Simulation summary

At the HISS level, V_O near the SiO2/GaN interface on the polar faces of GaN (depth 0.7 Å in a-SiO2 from interface 1 with the Ga face (0001) of GaN, site with 2 Ga and 1 Si neighbours) (remark: one site in one model; the same calculation in HSE06 missed its lab check) shows a transition level above valence band of GaN (+2/0) of 2.23 eV and a transition level above valence band of GaN (0/-1) of 3.87 eV.